- Ba3Sr3Sn2Te8 [Pm]: DFT-PBEsol E_mix (ref. Ba3SnTe4 and Sr3SnTe4, both Pmm2) 14.52 meV atom⁻¹
- tetragonal Pd5Sr2P2 [P4/mmm], neutral Pd vacancy (V_Pd) (12-fold site), 36 atoms per supercell: DFT (r2SCAN) largest atomic shift in the host crystal 0.236 Å
- orthorhombic Li2BF5 [Fddd], Ge-for-B substitution (Ge_B), substituted fraction x = 1/4: DFT (r2SCAN) calculated maximum bandgap in the neighbourhood of the Fermi energy 4.147 eV, calculated energy gap between occupied and unoccupied states 1.808 eV
- trigonal Pt3SnZrSe10 [P3m1], As-for-Se substitution (As_Se) (site 7 of 10), substituted fraction x = 1/30: r2SCAN+D3(BJ) a-axis lattice constant 3.766 Å, c lattice constant 27.61 Å, mean dopant-site bond length (CN = 3) 2.492 Å, change in average atomic volume -1.042 %
- InGa2N2As [Imm2], (100) surface, 3.4 Å film: hybrid DFT (HSE06) calculated lowest direct band-gap energy E_dir 1.146 eV
- cubic BiCuIn [F-43m]: DFT-PBEsol calculated band gap 0.00 eV
- tetragonal AlFe2 [I4/mmm]: DFT (r2SCAN) formation enthalpy -0.20 eV atom⁻¹
- AgTl2CrCl6 [C2/m], (010) surface, 13.8 Å film: DFT (r2SCAN) electron affinity (EA) 5.13 eV